Relaxed structures from a DFT study of the etch step (*N)2SiF2 + HF(g) + H2O(g) → (*N)SiF3 + *NH + H2O(g) (HF breaking the Si-N back bond, with H2O as the proton's relay; once the site has reacted with 1 HF; the site also has a dative bond to *NH2) on β-Si3N4(0001) with 6.0 NH2 and 6.0 NH per nm²

They can include metastable forms and reference structures, such as a clean host or a free molecule. Learned potentials proposed many of the starting structures, and made any amorphous part.

A slab (F3H47N68OSi45), relaxed in r2SCAN+rVV10 with the first 60 atoms held:
164
Lattice="13.1581 0 0 -6.5791 11.3953 0 0 0 25" pbc="T T F"
H 10.907 0.976 6
H 6.859 1.361 6
H 1.971 1.461 6
H 4.328 4.775 6
H 0.28 5.159 6
H 8.55 5.26 6
H -2.251 8.573 6
H 6.859 8.958 6
H 1.971 9.058 6
H 4.546 1.866 6.36
H -0.657 2.727 6.36
H 9.269 3.005 6.359
H -2.033 5.664 6.36
H 5.922 6.525 6.36
H 2.689 6.803 6.359
H 4.546 9.463 6.36
H -0.657 10.323 6.36
H -3.89 10.602 6.359
N 8.772 0 7.197
Si 10.487 0.212 7.197
Si 7.731 1.379 7.197
Si 1.52 2.207 7.197
N -0.203 2.392 7.197
N 4.609 2.426 7.197
N 8.752 2.779 7.197
N 2.193 3.798 7.197
Si 3.908 4.011 7.197
Si 1.152 5.177 7.197
Si 8.099 6.006 7.197
N -1.97 6.225 7.197
N 6.376 6.191 7.197
N 2.173 6.577 7.197
N -4.386 7.597 7.197
Si -2.672 7.809 7.197
Si 7.731 8.975 7.197
Si 1.52 9.804 7.197
N -0.203 9.989 7.197
N 4.609 10.023 7.197
N -4.406 10.375 7.197
N 4.386 0 8.649
N 10.985 1.02 8.649
N 1.97 1.372 8.649
N 6.783 1.406 8.649
Si 5.059 1.591 8.649
Si -1.152 2.42 8.649
Si 9.251 3.586 8.649
N -2.193 3.799 8.649
N 4.406 4.818 8.649
N 0.203 5.205 8.649
N 8.549 5.171 8.649
Si -1.52 5.389 8.649
Si 5.427 6.218 8.649
Si 2.672 7.384 8.649
N 4.386 7.597 8.649
N -2.173 8.617 8.649
N 1.97 8.969 8.649
N 6.782 9.003 8.649
Si 5.059 9.188 8.649
Si -1.152 10.017 8.649
Si -3.908 11.183 8.649
Si 10.493 0.191 10.093
Si 7.744 1.376 10.098
Si 1.514 2.194 10.135
N -0.217 2.402 10.088
N 4.629 2.42 10.094
N 8.77 2.781 10.093
N 2.197 3.788 10.115
Si 3.912 3.999 10.099
Si 1.166 5.172 10.094
Si 8.084 6.013 10.098
N -1.951 6.22 10.094
N 6.358 6.189 10.096
N 2.174 6.587 10.096
N -4.387 7.598 10.115
Si -2.668 7.804 10.105
Si 7.741 8.991 10.1
Si 1.499 9.803 10.1
N -0.224 9.99 10.101
N 4.621 10.007 10.098
N -4.405 10.4 10.108
N 2.202 11.386 10.114
N 6.821 1.378 11.55
Si 5.108 1.59 11.545
Si -1.199 2.418 11.49
Si 9.247 3.611 11.539
N 4.382 4.825 11.546
N 8.534 5.177 11.549
Si -1.487 5.4 11.549
N 6.787 8.976 11.545
N 4.375 0.021 11.647
N 10.996 0.994 11.558
N 1.895 1.39 11.614
N -2.189 3.814 11.628
N 0.23 5.169 11.555
Si 5.411 6.204 11.556
Si 2.658 7.402 11.55
N -2.189 8.605 11.559
N 1.946 8.975 11.556
Si 5.079 9.174 11.555
Si -1.191 10.014 11.557
Si -3.936 11.226 11.584
N 4.377 7.596 11.661
N 4.72 2.528 12.911
N 8.774 2.72 12.906
N 6.408 6.181 12.949
N -1.984 6.264 12.932
N 2.14 6.534 12.937
N -0.179 10.006 12.938
N 4.574 10.04 12.948
N -4.454 10.296 12.927
Si 10.45 0.196 13.007
Si 7.738 1.372 13.038
N -0.213 2.411 12.963
Si 3.917 4.015 13.009
Si 1.171 5.135 13.015
Si 8.11 5.994 13.018
Si -2.687 7.822 13.041
Si 7.713 8.925 13.01
Si 1.509 9.802 13.015
N 2.217 3.773 13.146
N 8.767 7.575 13.142
N 2.18 11.38 13.138
Si 1.614 2.157 13.243
H -0.393 3.295 13.474
H -0.73 1.759 13.614
H -2.323 5.63 13.649
H 6.093 6.876 13.627
H 4.153 9.398 13.618
H 4.51 1.909 13.684
H 2.776 6.701 13.706
H -0.633 10.453 13.727
H 9.166 3.095 13.759
H -4.038 10.623 13.787
F 2.752 1.166 13.91
N 11.1 0.975 14.422
N 0.164 5.003 14.402
N 8.646 5.17 14.45
N 6.726 8.819 14.428
N 2.054 8.993 14.449
N -2.182 8.47 14.546
N 6.966 1.544 14.553
H 6.305 2.306 14.616
N 4.384 4.669 14.554
H 5.313 5.071 14.587
H 6.076 9.571 14.599
H -0.491 5.726 14.651
H 1.602 8.121 14.688
H -1.185 8.592 14.652
H 8.081 4.41 14.806
H 10.515 1.627 14.927
F 1.067 2.209 14.9
H 3.737 5.278 15.034
H -2.642 9.271 14.958
H 11.56 0.366 15.084
H 6.588 0.756 15.06
H 0.523 4.486 15.191
H 8.875 5.804 15.204
H 7.24 8.583 15.266
H 2.079 9.603 15.257
F 4.64 0.095 15.724
H 4 3.086 15.745
H 4.253 0.978 15.929
H 2.728 2.232 15.884
O 3.632 2.32 16.235

A slab (F3H47N68OSi45), relaxed in r2SCAN+rVV10 with the first 60 atoms held:
164
Lattice="13.1581 0 0 -6.5791 11.3953 0 0 0 25" pbc="T T F"
H 10.907 0.976 6
H 6.859 1.361 6
H 1.971 1.461 6
H 4.328 4.775 6
H 0.28 5.159 6
H 8.55 5.26 6
H -2.251 8.573 6
H 6.859 8.958 6
H 1.971 9.058 6
H 4.546 1.866 6.36
H -0.657 2.727 6.36
H 9.269 3.005 6.359
H -2.033 5.664 6.36
H 5.922 6.525 6.36
H 2.689 6.803 6.359
H 4.546 9.463 6.36
H -0.657 10.323 6.36
H -3.89 10.602 6.359
N 8.772 0 7.197
Si 10.487 0.212 7.197
Si 7.731 1.379 7.197
Si 1.52 2.207 7.197
N -0.203 2.392 7.197
N 4.609 2.426 7.197
N 8.752 2.779 7.197
N 2.193 3.798 7.197
Si 3.908 4.011 7.197
Si 1.152 5.177 7.197
Si 8.099 6.006 7.197
N -1.97 6.225 7.197
N 6.376 6.191 7.197
N 2.173 6.577 7.197
N -4.386 7.597 7.197
Si -2.672 7.809 7.197
Si 7.731 8.975 7.197
Si 1.52 9.804 7.197
N -0.203 9.989 7.197
N 4.609 10.023 7.197
N -4.406 10.375 7.197
N 4.386 0 8.649
N 10.985 1.02 8.649
N 1.97 1.372 8.649
N 6.783 1.406 8.649
Si 5.059 1.591 8.649
Si -1.152 2.42 8.649
Si 9.251 3.586 8.649
N -2.193 3.799 8.649
N 4.406 4.818 8.649
N 0.203 5.205 8.649
N 8.549 5.171 8.649
Si -1.52 5.389 8.649
Si 5.427 6.218 8.649
Si 2.672 7.384 8.649
N 4.386 7.597 8.649
N -2.173 8.617 8.649
N 1.97 8.969 8.649
N 6.782 9.003 8.649
Si 5.059 9.188 8.649
Si -1.152 10.017 8.649
Si -3.908 11.183 8.649
Si 10.491 0.19 10.092
Si 7.741 1.375 10.097
Si 1.518 2.197 10.135
N -0.214 2.398 10.086
N 4.625 2.42 10.096
N 8.767 2.781 10.097
N 2.196 3.79 10.118
Si 3.911 4.001 10.097
Si 1.166 5.175 10.095
Si 8.087 6.013 10.099
N -1.952 6.22 10.094
N 6.362 6.191 10.092
N 2.173 6.588 10.093
N -4.384 7.6 10.12
Si -2.666 7.806 10.105
Si 7.74 8.991 10.101
Si 1.497 9.799 10.101
N -0.226 9.99 10.1
N 4.622 10.009 10.098
N -4.402 10.4 10.109
N 2.199 11.384 10.117
N 6.811 1.374 11.544
Si -1.197 2.42 11.486
Si 9.239 3.607 11.549
N 4.379 4.835 11.532
Si -1.492 5.395 11.547
Si 5.411 6.21 11.547
N 6.787 8.98 11.546
N 10.991 1.001 11.553
N 1.916 1.394 11.617
Si 5.098 1.604 11.557
N -2.194 3.809 11.632
N 0.225 5.166 11.554
N 8.54 5.181 11.552
Si 2.661 7.393 11.556
N -2.182 8.609 11.56
N 1.943 8.965 11.553
Si 5.077 9.177 11.557
Si -1.182 10.019 11.563
Si -3.929 11.223 11.582
N 4.379 0.025 11.663
N 4.378 7.599 11.653
N 4.74 2.561 12.925
N 8.75 2.721 12.924
N 6.414 6.184 12.931
N -1.995 6.264 12.922
N 2.16 6.523 12.943
N -0.173 10.008 12.946
N 4.575 10.046 12.949
N -4.474 10.317 12.931
Si 10.449 0.202 13
Si 7.718 1.363 13.023
N -0.199 2.408 12.951
Si 3.928 4.055 13.012
Si 1.173 5.138 13.011
Si 8.107 6.005 13.015
Si -2.686 7.826 13.036
Si 7.707 8.933 13.017
Si 1.52 9.795 13.011
N 2.18 11.385 13.136
Si 1.631 2.159 13.23
N 2.222 3.774 13.166
N 8.77 7.585 13.155
H -0.389 3.281 13.477
H -0.703 1.735 13.59
H 2.922 6.475 13.622
H 6.056 6.823 13.639
H 4.126 9.406 13.606
H -0.506 10.685 13.631
H 4.545 1.958 13.714
H -2.287 5.635 13.663
H 9.049 3.179 13.777
H -4.056 10.646 13.788
F 2.773 1.213 13.965
N 11.112 0.99 14.406
N 0.134 5.006 14.386
N 4.281 4.987 14.421
N 6.726 8.83 14.432
N 2.108 8.987 14.421
N 6.804 1.283 14.472
N 8.606 5.165 14.459
N -2.184 8.495 14.535
H -0.466 5.787 14.609
H 1.803 8.039 14.584
H -1.24 8.854 14.565
H 6.053 9.558 14.608
H 5.253 5.123 14.655
H 10.591 1.736 14.845
H 6.204 2.017 14.818
H 7.94 4.504 14.841
F 1.005 2.17 14.904
H -2.807 9.129 15.012
H 11.491 0.377 15.113
H 7.267 0.825 15.243
H 0.574 4.619 15.21
H 3.763 4.687 15.237
H 8.899 5.797 15.193
H 7.205 8.543 15.273
H 2.07 9.536 15.268
H 2.084 2.702 15.941
F 5.116 2.612 16.482
H 4.163 2.783 16.506
O 2.678 3.15 16.597
H 2.33 2.921 17.463

A slab (F3H47N68OSi45), relaxed in r2SCAN+rVV10 with the first 60 atoms held:
164
Lattice="13.1581 0 0 -6.5791 11.3953 0 0 0 25" pbc="T T F"
H 10.907 0.976 6
H 6.859 1.361 6
H 1.971 1.461 6
H 4.328 4.775 6
H 0.28 5.159 6
H 8.55 5.26 6
H -2.251 8.573 6
H 6.859 8.958 6
H 1.971 9.058 6
H 4.546 1.866 6.36
H -0.657 2.727 6.36
H 9.269 3.005 6.359
H -2.033 5.664 6.36
H 5.922 6.525 6.36
H 2.689 6.803 6.359
H 4.546 9.463 6.36
H -0.657 10.323 6.36
H -3.89 10.602 6.359
N 8.772 0 7.197
Si 10.487 0.212 7.197
Si 7.731 1.379 7.197
Si 1.52 2.207 7.197
N -0.203 2.392 7.197
N 4.609 2.426 7.197
N 8.752 2.779 7.197
N 2.193 3.798 7.197
Si 3.908 4.011 7.197
Si 1.152 5.177 7.197
Si 8.099 6.006 7.197
N -1.97 6.225 7.197
N 6.376 6.191 7.197
N 2.173 6.577 7.197
N -4.386 7.597 7.197
Si -2.672 7.809 7.197
Si 7.731 8.975 7.197
Si 1.52 9.804 7.197
N -0.203 9.989 7.197
N 4.609 10.023 7.197
N -4.406 10.375 7.197
N 4.386 0 8.649
N 10.985 1.02 8.649
N 1.97 1.372 8.649
N 6.783 1.406 8.649
Si 5.059 1.591 8.649
Si -1.152 2.42 8.649
Si 9.251 3.586 8.649
N -2.193 3.799 8.649
N 4.406 4.818 8.649
N 0.203 5.205 8.649
N 8.549 5.171 8.649
Si -1.52 5.389 8.649
Si 5.427 6.218 8.649
Si 2.672 7.384 8.649
N 4.386 7.597 8.649
N -2.173 8.617 8.649
N 1.97 8.969 8.649
N 6.782 9.003 8.649
Si 5.059 9.188 8.649
Si -1.152 10.017 8.649
Si -3.908 11.183 8.649
Si 10.492 0.192 10.093
Si 7.742 1.377 10.097
Si 1.516 2.194 10.137
N -0.216 2.399 10.085
N 4.629 2.421 10.098
N 8.766 2.783 10.096
N 2.196 3.787 10.113
Si 3.91 4 10.095
Si 1.164 5.168 10.094
Si 8.086 6.013 10.099
N -1.95 6.22 10.093
N 6.361 6.191 10.093
N 2.173 6.585 10.096
N -4.383 7.6 10.119
Si -2.665 7.805 10.106
Si 7.743 8.992 10.101
Si 1.499 9.803 10.099
N -0.225 9.99 10.099
N 4.623 10.009 10.098
N -4.401 10.401 10.11
N 2.201 11.387 10.113
N 6.816 1.375 11.548
Si -1.199 2.422 11.484
Si 9.237 3.608 11.547
N 4.372 4.838 11.532
Si -1.491 5.395 11.547
Si 5.412 6.209 11.549
Si 2.662 7.399 11.548
N 6.791 8.98 11.547
N 10.996 0.998 11.555
N 1.908 1.392 11.618
Si 5.104 1.606 11.561
N -2.198 3.811 11.63
N 0.224 5.15 11.551
N 8.537 5.181 11.551
N -2.182 8.61 11.559
N 1.954 8.975 11.552
Si 5.083 9.176 11.554
Si -1.185 10.02 11.56
Si -3.931 11.227 11.585
N 4.38 0.028 11.663
N 4.38 7.6 11.656
N -0.206 2.416 12.945
N 4.752 2.564 12.932
N 8.749 2.721 12.922
N 6.417 6.192 12.933
N -1.987 6.267 12.922
N 2.123 6.536 12.926
N -0.174 10.003 12.944
N 4.582 10.044 12.949
N -4.47 10.317 12.933
Si 10.458 0.201 13.005
Si 7.722 1.361 13.03
Si 3.916 4.042 13.002
Si 1.165 5.133 13.015
Si 8.112 6.002 13.017
Si -2.682 7.829 13.039
Si 7.713 8.933 13.016
Si 1.517 9.803 13.006
N 2.216 3.774 13.147
N 2.19 11.383 13.131
Si 1.627 2.151 13.246
N 8.773 7.582 13.158
H -0.394 3.29 13.47
H -0.709 1.749 13.586
H 6.078 6.849 13.634
H 4.191 9.396 13.628
H -0.505 10.682 13.629
H 4.523 1.956 13.709
H -2.29 5.64 13.661
H 9.117 3.126 13.772
H 2.559 6.889 13.767
H -4.025 10.625 13.785
F 2.798 1.208 13.939
N 11.111 0.976 14.416
N 0.159 5.015 14.405
N 6.728 8.826 14.435
N 6.835 1.262 14.482
N 4.372 4.77 14.516
N 8.624 5.166 14.453
N -2.194 8.516 14.53
N 2.046 8.983 14.45
H 5.372 4.91 14.597
H -0.47 5.767 14.644
H -1.276 8.93 14.58
H 6.104 9.593 14.629
H 8.016 4.44 14.809
H 3.927 5.647 14.756
H 1.45 8.233 14.776
H 10.589 1.694 14.896
H 6.142 1.891 14.85
F 1.02 2.147 14.875
H 11.588 0.394 15.089
H -2.854 9.053 15.07
H 7.232 0.718 15.232
H 0.557 4.561 15.215
H 8.87 5.794 15.208
H 2.202 9.624 15.218
H 7.229 8.547 15.267
H 3.509 3.73 15.768
H 2.355 2.696 15.945
O 3.08 3.131 16.428
F 4.978 1.589 16.62
H 4.179 2.168 16.604

A slab (F3H47N68OSi45), relaxed in r2SCAN+rVV10 with the first 60 atoms held:
164
Lattice="13.1581 0 0 -6.5791 11.3953 0 0 0 25" pbc="T T F"
H 10.907 0.976 6
H 6.859 1.361 6
H 1.971 1.461 6
H 4.328 4.775 6
H 0.28 5.159 6
H 8.55 5.26 6
H -2.251 8.573 6
H 6.859 8.958 6
H 1.971 9.058 6
H 4.546 1.866 6.36
H -0.657 2.727 6.36
H 9.269 3.005 6.359
H -2.033 5.664 6.36
H 5.922 6.525 6.36
H 2.689 6.803 6.359
H 4.546 9.463 6.36
H -0.657 10.323 6.36
H -3.89 10.602 6.359
N 8.772 0 7.197
Si 10.487 0.212 7.197
Si 7.731 1.379 7.197
Si 1.52 2.207 7.197
N -0.203 2.392 7.197
N 4.609 2.426 7.197
N 8.752 2.779 7.197
N 2.193 3.798 7.197
Si 3.908 4.011 7.197
Si 1.152 5.177 7.197
Si 8.099 6.006 7.197
N -1.97 6.225 7.197
N 6.376 6.191 7.197
N 2.173 6.577 7.197
N -4.386 7.597 7.197
Si -2.672 7.809 7.197
Si 7.731 8.975 7.197
Si 1.52 9.804 7.197
N -0.203 9.989 7.197
N 4.609 10.023 7.197
N -4.406 10.375 7.197
N 4.386 0 8.649
N 10.985 1.02 8.649
N 1.97 1.372 8.649
N 6.783 1.406 8.649
Si 5.059 1.591 8.649
Si -1.152 2.42 8.649
Si 9.251 3.586 8.649
N -2.193 3.799 8.649
N 4.406 4.818 8.649
N 0.203 5.205 8.649
N 8.549 5.171 8.649
Si -1.52 5.389 8.649
Si 5.427 6.218 8.649
Si 2.672 7.384 8.649
N 4.386 7.597 8.649
N -2.173 8.617 8.649
N 1.97 8.969 8.649
N 6.782 9.003 8.649
Si 5.059 9.188 8.649
Si -1.152 10.017 8.649
Si -3.908 11.183 8.649
Si 10.493 0.191 10.093
Si 7.744 1.371 10.095
Si 1.514 2.194 10.137
N -0.216 2.399 10.085
N 4.626 2.421 10.095
N 8.765 2.781 10.096
N 2.195 3.787 10.121
Si 3.91 4.003 10.098
Si 1.165 5.174 10.096
Si 8.086 6.014 10.099
N -1.949 6.222 10.094
N 6.362 6.193 10.091
N 2.172 6.588 10.094
N -4.384 7.6 10.123
Si -2.664 7.806 10.107
Si 7.741 8.991 10.102
Si 1.498 9.796 10.102
N -0.225 9.988 10.099
N 4.625 10.01 10.098
N -4.4 10.398 10.107
N 2.202 11.381 10.116
N 6.816 1.365 11.542
Si -1.202 2.425 11.483
Si 9.236 3.609 11.546
N 4.372 4.841 11.532
Si -1.49 5.396 11.548
Si 5.409 6.213 11.546
N 6.79 8.989 11.549
N 10.99 1.003 11.554
N 1.908 1.382 11.618
Si 5.106 1.605 11.552
N -2.2 3.814 11.626
N 0.227 5.162 11.556
N 8.535 5.182 11.552
Si 2.66 7.389 11.559
N -2.18 8.609 11.563
N 1.941 8.962 11.556
Si 5.078 9.179 11.558
Si -1.18 10.019 11.562
Si -3.925 11.219 11.579
N 4.382 0.026 11.66
N 4.378 7.602 11.653
N -0.204 2.428 12.937
N 4.778 2.58 12.912
N 8.747 2.723 12.923
N 6.414 6.197 12.929
N -1.992 6.265 12.924
N 2.165 6.51 12.944
N -0.173 10.009 12.949
N 4.574 10.048 12.949
N -4.464 10.315 12.932
Si 10.451 0.205 13.003
Si 7.72 1.364 13.022
Si 3.931 4.052 13.011
Si 1.18 5.122 13.012
Si 8.106 6.006 13.015
Si -2.682 7.827 13.039
Si 7.71 8.934 13.018
Si 1.521 9.795 13.014
N 2.18 11.385 13.14
Si 1.631 2.135 13.235
N 2.227 3.753 13.176
N 8.773 7.584 13.164
H -0.388 3.303 13.462
H -0.704 1.761 13.578
H 2.921 6.466 13.63
H 6.067 6.857 13.625
H 4.124 9.408 13.606
H -0.509 10.687 13.631
H 4.632 1.987 13.716
H -2.286 5.636 13.664
H 9.072 3.163 13.774
H -3.936 10.548 13.76
F 2.874 1.208 13.914
N 11.106 0.991 14.409
N 0.14 4.985 14.387
N 4.302 4.974 14.426
N 6.723 8.828 14.429
N 2.11 8.983 14.419
N 6.807 1.293 14.48
N 8.602 5.162 14.457
N -2.195 8.52 14.529
H 5.284 5.158 14.575
H -0.459 5.762 14.622
H 1.805 8.035 14.583
H -1.272 8.921 14.594
H 6.045 9.553 14.602
F 1.028 1.989 14.838
H 6.25 2.054 14.839
H 7.945 4.482 14.821
H 10.578 1.714 14.875
H 11.558 0.4 15.092
H -2.857 9.021 15.1
H 7.273 0.821 15.241
H 0.57 4.575 15.204
H 8.863 5.795 15.203
H 3.918 4.55 15.262
H 7.19 8.534 15.273
H 2.088 9.529 15.269
H 2.803 1.108 15.633
F 4.985 2.673 16.494
O 3.101 1.046 16.563
H 4.258 2.029 16.578
H 2.346 1.37 17.062

A slab (F3H47N68OSi45), relaxed in r2SCAN+rVV10 with the first 60 atoms held:
164
Lattice="13.1581 0 0 -6.5791 11.3953 0 0 0 25" pbc="T T F"
H 10.907 0.976 6
H 6.859 1.361 6
H 1.971 1.461 6
H 4.328 4.775 6
H 0.28 5.159 6
H 8.55 5.26 6
H -2.251 8.573 6
H 6.859 8.958 6
H 1.971 9.058 6
H 4.546 1.866 6.36
H -0.657 2.727 6.36
H 9.269 3.005 6.359
H -2.033 5.664 6.36
H 5.922 6.525 6.36
H 2.689 6.803 6.359
H 4.546 9.463 6.36
H -0.657 10.323 6.36
H -3.89 10.602 6.359
N 8.772 0 7.197
Si 10.487 0.212 7.197
Si 7.731 1.379 7.197
Si 1.52 2.207 7.197
N -0.203 2.392 7.197
N 4.609 2.426 7.197
N 8.752 2.779 7.197
N 2.193 3.798 7.197
Si 3.908 4.011 7.197
Si 1.152 5.177 7.197
Si 8.099 6.006 7.197
N -1.97 6.225 7.197
N 6.376 6.191 7.197
N 2.173 6.577 7.197
N -4.386 7.597 7.197
Si -2.672 7.809 7.197
Si 7.731 8.975 7.197
Si 1.52 9.804 7.197
N -0.203 9.989 7.197
N 4.609 10.023 7.197
N -4.406 10.375 7.197
N 4.386 0 8.649
N 10.985 1.02 8.649
N 1.97 1.372 8.649
N 6.783 1.406 8.649
Si 5.059 1.591 8.649
Si -1.152 2.42 8.649
Si 9.251 3.586 8.649
N -2.193 3.799 8.649
N 4.406 4.818 8.649
N 0.203 5.205 8.649
N 8.549 5.171 8.649
Si -1.52 5.389 8.649
Si 5.427 6.218 8.649
Si 2.672 7.384 8.649
N 4.386 7.597 8.649
N -2.173 8.617 8.649
N 1.97 8.969 8.649
N 6.782 9.003 8.649
Si 5.059 9.188 8.649
Si -1.152 10.017 8.649
Si -3.908 11.183 8.649
Si 10.487 0.186 10.092
Si 7.742 1.381 10.097
Si 1.522 2.193 10.14
N -0.209 2.394 10.082
N 4.626 2.418 10.096
N 8.764 2.783 10.092
N 2.198 3.79 10.122
Si 3.915 4 10.099
Si 1.168 5.171 10.088
Si 8.09 6.012 10.104
N -1.949 6.221 10.092
N 6.364 6.19 10.089
N 2.169 6.589 10.096
N -4.381 7.602 10.118
Si -2.663 7.807 10.108
Si 7.742 8.992 10.103
Si 1.493 9.8 10.102
N -0.229 9.993 10.102
N 4.621 10.006 10.097
N -4.403 10.406 10.111
N 2.194 11.385 10.119
Si -1.201 2.402 11.473
Si 9.243 3.61 11.543
N 4.384 4.83 11.538
Si -1.507 5.383 11.538
Si 5.418 6.211 11.547
Si 2.669 7.406 11.549
N 6.793 8.981 11.548
N 10.988 0.989 11.551
N 1.918 1.405 11.63
N 6.815 1.399 11.553
Si 5.096 1.6 11.556
N -2.188 3.795 11.595
N 0.22 5.16 11.558
N 8.541 5.179 11.554
N 4.382 7.598 11.644
N -2.166 8.594 11.568
N 1.935 8.965 11.556
Si 5.084 9.177 11.559
Si -1.184 10.015 11.568
Si -3.936 11.228 11.59
N 4.378 0.022 11.666
N -0.208 2.349 12.941
N 4.703 2.54 12.928
N 8.794 2.709 12.92
N -1.988 6.236 12.925
N 6.412 6.187 12.928
N 2.176 6.537 12.947
N 4.562 10.033 12.945
N -4.468 10.308 12.93
Si 10.464 0.2 13.014
Si 7.744 1.369 13.017
Si 3.936 4.055 13.02
Si 1.207 5.151 12.96
Si 8.103 5.989 13.045
Si -2.678 7.804 13.041
Si 7.72 8.918 13.019
Si 1.524 9.8 13.018
N -0.171 10.023 12.952
N 2.215 3.794 13.173
N 8.783 7.568 13.151
N 2.186 11.384 13.153
Si 1.613 2.178 13.257
H -0.616 1.535 13.488
H -0.613 3.061 13.574
H 2.957 6.459 13.605
H 6.061 6.832 13.635
H 4.137 9.39 13.613
H -0.487 10.729 13.616
H 4.437 1.919 13.681
H 9.361 2.957 13.724
H -2.203 5.582 13.677
H -3.974 10.563 13.773
F 2.722 1.206 13.992
N 11.165 0.963 14.396
N 4.293 4.963 14.435
N 6.736 8.809 14.428
N 2.11 8.992 14.428
N 6.786 1.318 14.456
N 8.401 5.189 14.533
N 0.207 5.291 14.483
H -0.189 6.231 14.532
N -2.166 8.517 14.511
H -1.309 9.046 14.542
H 7.937 4.294 14.621
H -0.669 4.625 14.616
H 1.837 8.037 14.597
H 10.988 1.914 14.714
H 6.203 2.113 14.67
F -1.847 3.867 14.677
H 5.253 5.177 14.656
H 6.108 9.564 14.654
F 0.999 2.285 14.905
H 9.341 5.091 14.898
H 11.406 0.364 15.171
H 7.181 8.418 15.246
H -2.852 8.841 15.172
H 7.304 1.024 15.273
H 3.753 4.713 15.256
H 0.828 5.123 15.289
H 2.077 9.543 15.274
H 1.731 3.358 15.948
O 2.028 4.168 16.42
H 1.84 4.008 17.347

A slab (F2H44N68Si45), relaxed in r2SCAN+rVV10 with the first 60 atoms held:
159
Lattice="13.1581 0 0 -6.5791 11.3953 0 0 0 25" pbc="T T F"
H 10.907 0.976 6
H 6.859 1.361 6
H 1.971 1.461 6
H 4.328 4.775 6
H 0.28 5.159 6
H 8.55 5.26 6
H -2.251 8.573 6
H 6.859 8.958 6
H 1.971 9.058 6
H 4.546 1.866 6.36
H -0.657 2.727 6.36
H 9.269 3.005 6.359
H -2.033 5.664 6.36
H 5.922 6.525 6.36
H 2.689 6.803 6.359
H 4.546 9.463 6.36
H -0.657 10.323 6.36
H -3.89 10.602 6.359
N 8.772 0 7.197
Si 10.487 0.212 7.197
Si 7.731 1.379 7.197
Si 1.52 2.207 7.197
N -0.203 2.392 7.197
N 4.609 2.426 7.197
N 8.752 2.779 7.197
N 2.193 3.798 7.197
Si 3.908 4.011 7.197
Si 1.152 5.177 7.197
Si 8.099 6.006 7.197
N -1.97 6.225 7.197
N 6.376 6.191 7.197
N 2.173 6.577 7.197
N -4.386 7.597 7.197
Si -2.672 7.809 7.197
Si 7.731 8.975 7.197
Si 1.52 9.804 7.197
N -0.203 9.989 7.197
N 4.609 10.023 7.197
N -4.406 10.375 7.197
N 4.386 0 8.649
N 10.985 1.02 8.649
N 1.97 1.372 8.649
N 6.783 1.406 8.649
Si 5.059 1.591 8.649
Si -1.152 2.42 8.649
Si 9.251 3.586 8.649
N -2.193 3.799 8.649
N 4.406 4.818 8.649
N 0.203 5.205 8.649
N 8.549 5.171 8.649
Si -1.52 5.389 8.649
Si 5.427 6.218 8.649
Si 2.672 7.384 8.649
N 4.386 7.597 8.649
N -2.173 8.617 8.649
N 1.97 8.969 8.649
N 6.782 9.003 8.649
Si 5.059 9.188 8.649
Si -1.152 10.017 8.649
Si -3.908 11.183 8.649
Si 10.493 0.19 10.094
Si 7.745 1.373 10.093
Si 1.516 2.192 10.145
N -0.216 2.399 10.084
N 4.627 2.422 10.093
N 8.766 2.781 10.095
N 2.196 3.787 10.121
Si 3.91 4.002 10.097
Si 1.166 5.172 10.096
Si 8.085 6.014 10.097
N -1.949 6.222 10.094
N 6.361 6.193 10.093
N 2.172 6.588 10.094
N -4.384 7.6 10.119
Si -2.665 7.806 10.105
Si 7.741 8.992 10.101
Si 1.498 9.797 10.102
N -0.225 9.989 10.1
N 4.623 10.008 10.098
N -4.4 10.399 10.111
N 2.201 11.383 10.118
N 6.815 1.374 11.54
Si 5.102 1.604 11.549
Si -1.203 2.424 11.481
Si 9.238 3.611 11.543
N 4.38 4.834 11.535
N 8.534 5.181 11.55
Si -1.488 5.398 11.547
Si 5.411 6.21 11.549
N 6.788 8.979 11.547
N 10.989 1.001 11.555
N 1.908 1.387 11.628
N -2.2 3.815 11.623
N 0.227 5.162 11.556
Si 2.659 7.391 11.558
N -2.183 8.611 11.56
N 1.943 8.965 11.556
Si 5.078 9.176 11.556
Si -1.182 10.019 11.561
Si -3.928 11.225 11.585
N 4.382 0.027 11.657
N 4.377 7.598 11.656
N -0.208 2.43 12.932
N 4.755 2.56 12.92
N 8.75 2.725 12.92
N 6.412 6.185 12.937
N -1.988 6.268 12.923
N 2.158 6.514 12.943
N -0.171 10.012 12.946
N 4.574 10.045 12.947
N -4.463 10.313 12.934
Si 10.456 0.203 13.009
Si 7.726 1.364 13.011
Si 3.925 4.043 13.008
Si 1.178 5.121 13.014
Si 8.108 6.006 13.012
Si -2.685 7.827 13.035
Si 7.71 8.936 13.016
Si 1.522 9.797 13.014
N 2.182 11.388 13.146
N 2.225 3.757 13.176
N 8.77 7.585 13.153
Si 1.629 2.135 13.271
H -0.398 3.304 13.453
H -0.707 1.766 13.57
H 2.913 6.481 13.63
H 6.069 6.851 13.628
H 4.137 9.406 13.612
H -0.513 10.677 13.636
H 4.477 1.935 13.666
H -2.266 5.641 13.67
H 9.097 3.151 13.77
H -4.081 10.674 13.796
F 2.84 1.202 13.944
N 11.103 0.978 14.419
N 0.146 4.987 14.392
N 4.296 4.954 14.431
N 6.729 8.83 14.433
N 2.106 8.985 14.422
N 6.793 1.313 14.464
N 8.618 5.169 14.455
N -2.186 8.493 14.538
H 5.261 5.162 14.635
H 1.79 8.04 14.589
H -1.235 8.837 14.567
H 6.061 9.562 14.613
H 6.199 2.092 14.701
H -0.444 5.76 14.658
F 1 2.044 14.847
H 7.972 4.486 14.826
H 10.596 1.7 14.906
H -2.799 9.155 14.99
H 11.647 0.427 15.066
H 0.545 4.511 15.189
H 8.887 5.809 15.193
H 7.282 0.953 15.271
H 3.791 4.656 15.254
H 7.222 8.558 15.272
H 2.091 9.536 15.268
